DFT results

trigonal Ga₂NbTi₃N₂ (P3m1); MACE-MPA-0 (machine-learned potential); bulk modulus 161 GPa
BaTlS6I (P-6m2); DFT (PBEsol); bulk modulus 21 GPa
triclinic HgMn₃Te₄ (P1); DFT (PBEsol); bulk modulus 42 GPa
orthorhombic Ca₂SrAs₂P (Amm2); DFT (PBEsol); bulk modulus 50 GPa
CuGePAs (R3m); PET-OMat-S (machine-learned potential); bulk modulus 71 GPa
monoclinic Rb₃KGe₂As₄ (Cm); PET-MAD-S 1.6 (machine-learned potential); bulk modulus 21 GPa
cubic AlPdRuMn (F4̄3m); HSE06 hybrid DFT (remark: not the ground state); bulk modulus 173 GPa
orthorhombic Bi₂Sr₃BaO (Immm); PBEsol+D3; bulk modulus 41 GPa
tetragonal ZnTiLaGe₂ (I4̄m2); DFT (PBEsol); bulk modulus 91 GPa
MgTa2C (R3m); MACE-MPA-0 (machine-learned potential); bulk modulus 136 GPa
orthorhombic ZnHg₄Se₄Te (Imm2); MACE-MPA-0 (machine-learned potential); bulk modulus 41 GPa
tetragonal Hg₂CdSeTe₂ (I4̄m2); PET-OMAD-S (machine-learned potential); bulk modulus 43 GPa
tetragonal GaHfCa (P4/nmm); DFT (PBEsol); bulk modulus 54 GPa
tetragonal W₄Zr₃HfN₄ (I4mm); DFT (PBEsol); bulk modulus 280 GPa
spinel PbFe₂O₄; DFT (PBEsol) (remark: not the ground state); bulk modulus 134 GPa
tetragonal GaBaLiSb₂ (I4̄m2); MACE-MPA-0 (machine-learned potential); bulk modulus 30 GPa
rhombohedral Bi₂Sr₃O₄Te₂ (R3̄m); rVV10; bulk modulus 50 GPa
tetragonal AuScBa₂O₄ (P4/mmm); DFT-LDA; bulk modulus 107 GPa
orthorhombic ZrHfCN (Pmm2); DFT (PBEsol); bulk modulus 254 GPa
rhombohedral Ti₃S₅Se (R3); rVV10; bulk modulus 41 GPa
tetragonal AlCu₂LaMg (I4̄m2); r2SCAN meta-GGA; bulk modulus 73 GPa
tetragonal CdMg₄Te₅ (I4̄m2); r2SCAN meta-GGA; bulk modulus 38 GPa
tetragonal MgCaSe₂ (P4/mmm); DFT (PBEsol); bulk modulus 57 GPa
monoclinic PbSrBa₂TeS₃ (Pm); PET-MAD-S 1.6 (machine-learned potential); bulk modulus 40 GPa